| crystal | symmetry | functional | result |
|---|---|---|---|
| ordered BaSn₀.₂₅Si₀.₇₅Ge | P1, No. 1 | DFT-r2SCAN | average distance d_avg from Sn to the 3 nearest atoms 2.713 Å |
| Sr3Au2Sn4 | C2/m | DFT-PBEsol | average distance d_avg from Sn to the 3 nearest atoms 2.847 Å |
| Ba₃Zn₂SnPb₃ | Cm, No. 8 | DFT-PBEsol | average distance d_avg from Sn to the 3 nearest atoms 2.935 Å; average distance d_avg from Pb to the 3 nearest atoms 2.934 Å |
| K₂PbSnGeSe₄ | Cm, No. 8 | DFT-HSE06 | average distance d_avg from Sn to the 3 nearest atoms 2.738 Å; average distance d_avg from Ge to the 3 nearest atoms 2.577 Å |